Computed values

W₂B (I4/mcm), -3% isotropic strain within the (001) plane | DFT-PBE | strain normal to the (001) plane: 3.077 %
HfNi₁₂Ga₃ (P4/mmm), +2% isotropic strain within the (001) plane | DFT (LDA) | strain normal to the (001) plane: -2.779 %
AlNbRu₆ (P4/mmm), +1.2% isotropic strain within the (001) plane | DFT-r2SCAN | strain normal to the (001) plane: -1.645 %
tetragonal Ruddlesden-Popper Sr₃Hf₂O₇, +1.6% isotropic strain within the (001) plane | DFT-r2SCAN | strain normal to the (001) plane: -0.863 %
KBaTi₂O₆ (P4/mmm), +2.4% isotropic strain within the (001) plane | DFT (LDA) | strain normal to the (001) plane: -1.503 %
ordered W₀.₇₅Mo₀.₂₅O₃ (P4mm), +1% isotropic strain within the (001) plane | DFT-PBEsol | strain normal to the (001) plane: -0.806 %
Pb₄SnSe₅ (I4/mmm), +1.6% isotropic strain within the (001) plane | DFT-PBEsol | strain normal to the (001) plane: -0.250 %
chalcopyrite CuInSe₂, +1% isotropic strain within the (001) plane | DFT-PBEsol | strain normal to the (001) plane: -1.349 %